First-principles data

LAK on r2SCAN geometries gives an In atom (bonded to 5 O; 2.62 Å from the defect) at interstitial H (charge +1; as a hydroxyl; nearest metals Zn at 2.4 Å, In at 2.5 Å, Zn at 2.6 Å, In at 2.6 Å and In at 2.7 Å) in a-InZnO (In:Zn = 1:1) (remark: such values missed their lab check, which had only other elements; a learned potential made the glass) a QCC C_Q for In-115 of 263 MHz. HSE06 on r2SCAN geometries predicts that an In atom (bonded to 5 O at 2.04 to 2.34 Å) in low-density amorphous InGaZnO4 (5.24 g/cm³) (defect-free, quenched sample 8) (remark: such values missed their lab check, which had only other elements; a learned potential made the glass) has a QCC C_Q for In-115 of -346 MHz.